MnCa₂LiH₆ (Fm-3m, cubic) by DFT-r2SCAN -> V_zz(Li) 0.00 ×10²¹ V/m², V_zz(Ca) 0.00 ×10²¹ V/m², V_zz(Mn) 0.00 ×10²¹ V/m², V_zz(H) 0.91 ×10²¹ V/m², asymmetry parameter η of the H EFG tensor 0.00, abs(C_Q) for H 0.063 MHz
Gd₂O₃ (Ia-3, cubic) by DFT-r2SCAN -> V_zz(O) 1.22 ×10²¹ V/m², asymmetry parameter η of the O EFG tensor 0.66, abs(C_Q) for O 0.758 MHz, highest-frequency O NQR line 0.212 MHz
Zn₂AgY₂ (C2/m, monoclinic) by DFT-r2SCAN -> V_zz(Ag) 10.1 ×10²¹ V/m², asymmetry parameter η of the Ag EFG tensor 0.59
AlV₁₁ (Immm, orthorhombic) by DFT-r2SCAN -> V_zz(Al) 0.24 ×10²¹ V/m², asymmetry parameter η of the Al EFG tensor 0.12, abs(C_Q) for Al 0.842 MHz, highest-frequency Al NQR line 0.252 MHz
ScMg₂CBi (P4/mmm, tetragonal) by DFT-r2SCAN -> V_zz(Sc) -12.9 ×10²¹ V/m², asymmetry parameter η of the Sc EFG tensor 0.00, abs(C_Q) for Sc 68.6 MHz, highest-frequency Sc NQR line 14.7 MHz, V_zz(Mg) -4.80 ×10²¹ V/m², asymmetry parameter η of the Mg EFG tensor 0.16
NiPd3Sn2 (Ibam) by DFT-r2SCAN -> V_zz(Ni) 2.41 ×10²¹ V/m², asymmetry parameter η of the Ni EFG tensor 0.81, abs(C_Q) for Ni 9.43 MHz, highest-frequency Ni NQR line 5.20 MHz, V_zz(Sn) -7.56 ×10²¹ V/m², asymmetry parameter η of the Sn EFG tensor 0.11
C10H8O8Zn (C2/c) by r2SCAN+rVV10 -> V_zz(Zn) -3.41 ×10²¹ V/m², asymmetry parameter η of the Zn EFG tensor 0.19, abs(C_Q) for Zn 10.1 MHz, highest-frequency Zn NQR line 3.00 MHz
AuY₆Sb₂ (P-62m, hexagonal) by r2SCAN+rVV10 -> V_zz(Sb) -1.51 ×10²¹ V/m², asymmetry parameter η of the Sb EFG tensor 0.00, abs(C_Q) for Sb 19.8 MHz, highest-frequency Sb NQR line 5.94 MHz
Al₂Ga₄Ca (Cmcm, orthorhombic) by DFT-r2SCAN -> V_zz(Ca) 0.35 ×10²¹ V/m², asymmetry parameter η of the Ca EFG tensor 0.12, abs(C_Q) for Ca 0.344 MHz, highest-frequency Ca NQR line 0.074 MHz, V_zz(Al) -2.67 ×10²¹ V/m², asymmetry parameter η of the Al EFG tensor 0.74
CuAgCs₂Br₄Cl₂ (I4/mmm, tetragonal) by r2SCAN+U+rVV10 -> V_zz(Cu) -6.89 ×10²¹ V/m², asymmetry parameter η of the Cu EFG tensor 0.00, abs(C_Q) for Cu 36.7 MHz, highest-frequency Cu NQR line 18.3 MHz, V_zz(Br) 49.1 ×10²¹ V/m², asymmetry parameter η of the Br EFG tensor 0.06
Ni₃S₈ (R-3, rhombohedral) by DFT-r2SCAN -> V_zz(Ni) 1.76 ×10²¹ V/m², asymmetry parameter η of the Ni EFG tensor 0.68, abs(C_Q) for Ni 6.89 MHz, highest-frequency Ni NQR line 3.70 MHz
Ni₃CoFe₂ (Cmmm, orthorhombic) by DFT-r2SCAN -> V_zz(Fe) 1.33 ×10²¹ V/m², asymmetry parameter η of the Fe EFG tensor 0.19, V_zz(Co) -1.62 ×10²¹ V/m², asymmetry parameter η of the Co EFG tensor 0.60, abs(C_Q) for Co 16.4 MHz, highest-frequency Co NQR line 3.39 MHz
C₈H₉BrO₂ (Pnma, orthorhombic) by r2SCAN+rVV10 -> V_zz(O) 17.4 ×10²¹ V/m², asymmetry parameter η of the O EFG tensor 0.67, abs(C_Q) for O 10.8 MHz, highest-frequency O NQR line 3.00 MHz, V_zz(Br) 73.1 ×10²¹ V/m², asymmetry parameter η of the Br EFG tensor 0.05
jacutingaite (Pt₂HgSe₃) by DFT-r2SCAN -> V_zz(Se) -9.32 ×10²¹ V/m², asymmetry parameter η of the Se EFG tensor 0.52
Zr₄C₂BiS (P-6m2, hexagonal) by DFT-r2SCAN -> V_zz(C) 0.34 ×10²¹ V/m², asymmetry parameter η of the C EFG tensor 0.00, V_zz(Bi) -52.5 ×10²¹ V/m², asymmetry parameter η of the Bi EFG tensor 0.00, abs(C_Q) for Bi 536 MHz, highest-frequency Bi NQR line 89.4 MHz
Rb2Cd2PoO6 (C2/m) by DFT-r2SCAN -> V_zz(Po) 6.55 ×10²¹ V/m², asymmetry parameter η of the Po EFG tensor 0.52
Pd₂PaLiAs₂ (P-3m1, trigonal) by DFT-r2SCAN -> V_zz(Li) 0.08 ×10²¹ V/m², asymmetry parameter η of the Li EFG tensor 0.00, abs(C_Q) for Li 0.077 MHz, highest-frequency Li NQR line 0.039 MHz, V_zz(As) 4.62 ×10²¹ V/m², asymmetry parameter η of the As EFG tensor 0.00
La2Pd4Al3Ge (P-4m2) by DFT-r2SCAN -> V_zz(La) 4.38 ×10²¹ V/m², asymmetry parameter η of the La EFG tensor 0.52, abs(C_Q) for La 21.8 MHz, highest-frequency La NQR line 4.54 MHz, V_zz(Ge) -5.91 ×10²¹ V/m², asymmetry parameter η of the Ge EFG tensor 0.00
CeCaH₅ (I4₁md, tetragonal) by DFT-r2SCAN -> V_zz(Ca) 0.34 ×10²¹ V/m², asymmetry parameter η of the Ca EFG tensor 0.87, abs(C_Q) for Ca 0.333 MHz, highest-frequency Ca NQR line 0.065 MHz
Pb₂TlCsCl₆ (Amm2, orthorhombic) by r2SCAN+rVV10 -> V_zz(Cs) 8.02 ×10²¹ V/m², asymmetry parameter η of the Cs EFG tensor 0.64, abs(C_Q) for Cs 0.665 MHz, highest-frequency Cs NQR line 0.136 MHz, V_zz(Tl) 4.37 ×10²¹ V/m², asymmetry parameter η of the Tl EFG tensor 0.55
UTlKI₆ (P-31c, trigonal) by r2SCAN+U -> V_zz(K) -0.33 ×10²¹ V/m², asymmetry parameter η of the K EFG tensor 0.90, abs(C_Q) for K 0.488 MHz, highest-frequency K NQR line 0.275 MHz, V_zz(Tl) 3.36 ×10²¹ V/m², asymmetry parameter η of the Tl EFG tensor 0.17
Cu2ZrIn (P63/mmc) by DFT-r2SCAN -> V_zz(Cu) -1.18 ×10²¹ V/m², asymmetry parameter η of the Cu EFG tensor 0.00, abs(C_Q) for Cu 6.25 MHz, highest-frequency Cu NQR line 3.13 MHz, V_zz(Zr) -1.67 ×10²¹ V/m², asymmetry parameter η of the Zr EFG tensor 0.00
Bi₂YbCaCs₂ (P-4m2, tetragonal) by r2SCAN+rVV10 -> V_zz(Cs) 0.22 ×10²¹ V/m², asymmetry parameter η of the Cs EFG tensor 0.26, abs(C_Q) for Cs 0.019 MHz, highest-frequency Cs NQR line 0.004 MHz, V_zz(Ca) 1.61 ×10²¹ V/m², asymmetry parameter η of the Ca EFG tensor 0.00
CaFeIn4 (Pmma) by DFT-r2SCAN -> V_zz(Ca) 1.43 ×10²¹ V/m², asymmetry parameter η of the Ca EFG tensor 0.59, abs(C_Q) for Ca 1.41 MHz, highest-frequency Ca NQR line 0.290 MHz, V_zz(Fe) -3.21 ×10²¹ V/m², asymmetry parameter η of the Fe EFG tensor 0.04